First-principles data

| formula | symmetry | theory | energy above hull [meV/atom] | density [g/cm³] |
|---|---|---|---|---|
| Cs3PuO4(OH)2·H2O | P21/c | r2SCAN+U | 0.0 | 5.10 |